Within PBEsol, quasi-harmonic to first order, Mn8Be3B6 [Cmmm] is found to have a mean linear thermal expansion at 300 K by PBEsol of 6.6 10⁻⁶/K, a mean linear thermal expansion from 300 to 1000 K by PBEsol of 8.1 10⁻⁶/K, a mean Grüneisen parameter at 300 K by PBEsol of 1.16 and a thermal pressure coefficient at 300 K by PBEsol of 4.15 MPa/K.
MgCu2Ga [Fm-3m] was studied in r2SCAN meta-GGA, where its magnetic moment equals 0.00 μB/atom.
Within a calculation of effective masses (r2SCAN on HSE06's structure, without spin-orbit coupling), Rb2Cu2ZrS4 [C2/m] is found to have a mean mass of the heavier carrier in r2SCAN of 0.91 mₑ.
InTaSeS [P3m1] was studied in r2SCAN meta-GGA, where its magnetic moment equals 0.00 μB/atom.